DFT results

HSEsol gives Li2Se4SiZn (P21/c) a net magnetic moment μ of 0.00 Bohr magnetons per atom. r2SCAN+D4 predicts that Br6Nb2Ti (P1) has a net magnetic moment μ of 0.00 Bohr magnetons per atom. HSE06 predicts that ordered MnSe0.5S0.5 (Pmc21) has an atomic volume of 24.0 Å³ per atom. r2SCAN+rVV10 gives As32Sb6Si16Te9 (P-3) a net magnetic moment μ of 0.00 Bohr magnetons per atom. PBE gives Ca2H7Rb3 (I4/mmm) an E_f of -0.35 eV atom⁻¹. r2SCAN+rVV10 gives ScHf2TiTe2 (C2/m) an E_f of -0.68 eV atom⁻¹. r2SCAN predicts that InTi (P4/mmm) has an atomic volume of 18.9 Å³ per atom. r2SCAN predicts that AuHo6Ir2 (P-6) has a ρ of 11.98 g/cm3, a ΔE vs. competing phases of 55 meV atom⁻¹ and a Fermi-level density of states of 0.88 per eV per atom. r2SCAN gives PaSc (I41/amd) (without spin polarization) a ρ of 9.53 g/cm3, an atomisation energy per atom of 5.08 eV atom⁻¹ and a Fermi-level density of states of 1.35 per eV per atom. PBE predicts that GaZr4Se4S4 (F-43m) has an E_f of -1.31 eV atom⁻¹. r2SCAN+D4 gives bismuth copper oxytelluride (P4/nmm) a ρ of 8.97 g/cm3 and a ΔE vs. competing phases of 24 meV atom⁻¹. r2SCAN gives Cr2EuOs4Si2 (I4/mmm) a ρ of 12.93 g/cm3, a ΔE vs. competing phases of 87 meV atom⁻¹, an atomisation energy per atom of 5.93 eV atom⁻¹ and a Fermi-level density of states of 0.83 per eV per atom.